Within LC-ωPBE-D3(BJ)/SMD//B3LYP-D4 with no outer waters, the complexation equilibrium [Sn(H₂O)₅]²⁺ + H₂PO₄⁻ ⇌ [Sn(H₂PO₄)(H₂O)₄]⁺ + H₂O in water (ligand, in any protonation state: phosphate) (remark: the same calculation in ωB97M-V/SMD missed its lab check; the method's mean absolute error on like measurements is 8.8 log units) is found to have a log10 of the binding constant at 25 °C of 8.4.
A palladium dopant on a carbon site (Pd_{C}) in 3C-silicon carbide (space group F-43m, no. 216) (defect charge +2, carrier-phonon scattering not included) was studied in HSE06 (partly with r2SCAN force constants) + T-matrix and Boltzmann transport (remark: the same calculation in r2SCAN missed its lab check on dopants that give free carriers; the defect's scattering is probably a little low; may not be converged in the phonon mesh; rough, as it's largely extrapolated to long waves; from a small supercell, whose images affect the defect strongly), where its lattice thermal conductivity at 300 K (1e21 defects/cm³) equals 52.0 W/(m K).
The reaction Si-O + HCl → Si-Cl + H-O of one molecule with one Si-O bond in organosilicate glass (SiCOH) with one methyl group to each Si (modelled as Si22C22O33H66) (at one 1.65 Å bond picked for a low product, with the attacked Si bonded to 3 O and 1 C, and the leaving O to 2 Si at an angle of 128° to the bond) was studied in r2SCAN+rVV10 (remark: the glass is a bond-switching model; rough, as the saddle's unstable mode wasn't resolved), where its zero-point correction to the transition-state energy (relative to the free gas and the empty glass) equals 0.11 eV.
Within r2SCAN+rVV10//rev-vdW-DF2, SiH₂Cl₂(a) → SiH₂Cl(a) + Cl(a) on the Si-terminated (10-12) face of NbSi₂ (remark: not checked against measurements) is found to have a reaction energy (each species adsorbed separately) of -0.79 eV.
pyrrole adsorbed on bare CoSi2(111), ending in a Si-Co-Si trilayer (undissociated, 0.91 molecules/nm²) was studied in vdW-DF2 (remark: not checked against measurements), where its adsorption energy (negative if bound) equals -0.45 eV.
Within r2SCAN+rVV10, an isolated slab with 5 metal-atom layers built from bulk ferroelectric Pca21 HfO₂ in the (111) orientation (polar c axis, F⁻ adsorption on the positive face and H⁺ adsorption on the negative face, 1 of each per 45 Å² surface cell) (remark: not checked against measurements) is found to have a mean bond length in cation layer 1 (counted from the polarization's positive face) of 2.112 Å, a mean bond length in cation layer 2 (counted from the polarization's positive face) of 2.130 Å, a mean bond length in cation layer 3 (counted from the polarization's positive face) of 2.131 Å, a mean bond length in cation layer 4 (counted from the polarization's positive face) of 2.130 Å and a mean bond length in cation layer 5 (counted from the polarization's positive face) of 2.109 Å.
A Ge atom (bonded to 1 O at 1.78 Å and 3 Ge at 2.44 to 2.49 Å; 0.8 Å into the Ge from the interface) in a stack of nitrogen-containing GeO₂ on the (001) surface of germanium was studied in HSE06 ΔSCF (remark: atoms' shifts narrowly missed their lab check; one small model of the interface), where its core-level Ge 2p binding-energy shift (relative to the mean line inside the Ge) equals 0.56 eV.
Within r2SCAN on r2SCAN+rVV10 geometries, a surface Ir atom (bonded to 9 Ir, and to Cl of the adsorbate; 1.2 Å below the adsorbate-free surface's top heavy atom) beside reacted AlMeCl2 (split into AlCl2 (on Ir and O) and CH3 (on O)) on Ir(111) with a quarter monolayer of O adsorbed at fcc hollows in a (2×2) pattern (adsorbed at a surface density of 0.98 × 10¹⁴ per cm²) (remark: other products may be lower) is found to have a Bader charge of Ir (ground state) of 0.05 e and a Bader charge of Ir (with the core hole, counting its charge) of -0.10 e.
Cl at an interstitial site in amorphous Ga-Zn oxide (Ga:Zn = 1:1 at. ratio) (at a site where it rests at charge -1 as a chloride ion, with Cl bonded to Zn at 2.34 Å, Ga at 2.58 Å, Zn at 2.79 Å, Fermi level at the conduction band minimum, against ½Cl2) was studied in DD-PBE0 (remark: a learned potential made the glass; not checked against measurements; one site in one model), where its formation energy (charge -1) equals -1.64 eV.
Within B2GP-PLYP-D3(BJ)//ωB97X-D3(BJ), the gas-phase dissociative ionization e⁻ + PCl2(OiPr) → PCl(OiPr) + Cl⁺ + 2 e⁻ (remark: not checked against measurements) is found to have a thermochemical threshold energy at 0 K of 16.38 eV.
An O atom (bonded to 2 In, 1 Ga and 1 Zn; 3.83 Å from the defect) at interstitial H (charge +1; as a hydroxyl; nearest metals In at 2.6 Å, Zn at 2.6 Å, In at 2.6 Å, Ga at 2.7 Å and Zn at 2.9 Å) in a-InGaZnO₄ model prepared by cooling at 3 K/ps was studied in HSE06 on r2SCAN geometries (remark: such values missed their lab check; a learned potential made the glass; includes a lasting rearrangement of the glass), where its quadrupole coupling C_Q of ¹⁷O equals -2.52 MHz.
An O atom (neighbours Zn at 2.05 Å (which has 4 O), Zn at 2.06 Å (4 O), In at 2.13 Å (5 O), In at 2.38 Å (5 O); 2.29 Å from the defect) at an O vacancy holding one H (charge +1; as H on metal; the missing O was bonded to 3 In and 1 Ga; nearest metals Ga at 1.8 Å, In at 2.4 Å, In at 2.5 Å, In at 2.5 Å and Ga at 3.6 Å) in amorphous In-Ga-Zn oxide (In:Ga:Zn = 2:1:2) was studied in LAK on r2SCAN geometries (remark: such values missed their lab check; a learned potential made the glass), where its quadrupole coupling C_Q of ¹⁷O equals -2.80 MHz and its field-gradient asymmetry η equals 0.58.